First-principles data

PBEsol, on the structure from r2SCAN+rVV10, of the electrons alone gives LiAl(CN₂)₂ in C2/c a n_PBEsol of 1.927 and a PBEsol-calculated refractive-index anisotropy Δn of 0.587. PBEsol, on the structure from r2SCAN+U, of the electrons alone gives Mn₇O₈ in Fm3̄m a n_PBEsol of 2.972 and a PBEsol-calculated refractive-index anisotropy Δn of 0.000. PBEsol, on the structure from r2SCAN+D4, of the electrons alone gives Si₆I₇Br₇ in P1 a n_PBEsol of 1.958 and a PBEsol-calculated refractive-index anisotropy Δn of 0.077. PBEsol, on the structure from r2SCAN+rVV10, of the electrons alone predicts that LaH(CN2) in P21/m has a n_PBEsol of 2.286 and a PBEsol-calculated refractive-index anisotropy Δn of 0.622. PBEsol, on the structure from r2SCAN+rVV10, of the electrons alone, at long wavelengths gives CsLiLu₂Se₄ in R3̄m a n_PBEsol of 2.549 and a PBEsol-calculated refractive-index anisotropy Δn of 0.231. PBEsol, on the structure from HSE06, of the electrons alone, at long wavelengths gives Na₂SiN₂ in Ibam a n_PBEsol of 1.924 and a PBEsol-calculated refractive-index anisotropy Δn of 0.211.